Simulation summary

At the r2SCAN level, H at an interstitial site in amorphous In-Ge oxide (In:Ge = 5:1 at. ratio) (155-atom sample no. 5) (remark: a learned potential made the glass; not checked against measurements) shows an average energy across every O site relative to the most stable form found, +1 charge state of 0.85 eV and an energy standard deviation across all O sites, charge +1 of 0.41 eV.